Computed values

| Compound | System | Method | Remark | Thermochemical threshold energy at 0 K [eV] |
|---|---|---|---|---|
| gas-phase ion-pair formation e⁻ + AlMe2(AsH3) → AlMe(AsH3)⁺ + CH3⁻ + e⁻ | - | ωB97M-V//ωB97X-D3(BJ) | not checked against measurements | 8.72 |
| electron-impact ion-pair formation from gas-phase CF₂ClCF₂Cl giving CF₂ClCF₂⁺ and Cl⁻ | parent molecule: 1,2-dichlorotetrafluoroethane | CCSD(T)//ωB97X-D3(BJ) | not checked against measurements | 9.02 |
| reaction HfF(OH)₃(g) + e⁻ → HfF(OH)₂⁻(g) + OH(g) | - | PBE0-D3(BJ)//ωB97X-D3(BJ) | not checked against measurements | 4.89 |
| gas-phase dissociative electron attachment e⁻ + SnMe3F → SnMe3 + F⁻ | - | B2GP-PLYP-D3(BJ)//ωB97X-D3(BJ) | not checked against measurements | 1.95 |
| gas-phase dissociative ionization e⁻ + RuCp(dmpd) → Ru(dmpd)⁺ + Cp + 2 e⁻ | dmpd: 2,4-dimethylpentadienyl | r2SCAN-D4//ωB97X-D3(BJ) | not checked against measurements | 10.75 |
| gas-phase electron-impact dissociative ionization e + RuF₆ → RuF₅⁺ + F + 2e | - | r2SCAN-D4//ωB97X-D3(BJ) | not checked against measurements | 14.11 |
| the gas-phase dissociative ionization e⁻ + SiH2(OEt) → SiH2 + OEt⁺ (rearranged) + 2 e⁻ | - | B2GP-PLYP-D3(BJ)//ωB97X-D3(BJ) | not checked against measurements | 10.09 |
| gas-phase negative ion formation via e⁻ + OsO₂F → OsO₂ + F⁻ | - | r2SCAN-D4//ωB97X-D3(BJ) | not checked against measurements | 1.88 |
| gas-phase dissociative ionization e⁻ + GeCl3(NHtBu) → GeCl3 + NHtBu⁺ (rearranged) + 2 e⁻ | - | r2SCAN-D4//ωB97X-D3(BJ) | not checked against measurements | 8.11 |
| electron-impact ion-pair formation from gas-phase InH₂(NH₃) giving InH(NH₃)⁺ and H⁻ | - | r2SCAN-D4//ωB97X-D3(BJ) | not checked against measurements | 7.88 |
| the gas-phase dissociative electron attachment e⁻ + Si(allyl)(OMe)3 → Si(allyl)(OMe)2⁻ (rearranged) + OCH3 | - | PBE0-D3(BJ)//ωB97X-D3(BJ) | not checked against measurements | 3.68 |
| gas-phase dissociative ionization e⁻ + SiBr(OMe) → SiBr⁺ + OCH3 + 2 e⁻ | - | PBE0-D3(BJ)//ωB97X-D3(BJ) | not checked against measurements | 11.90 |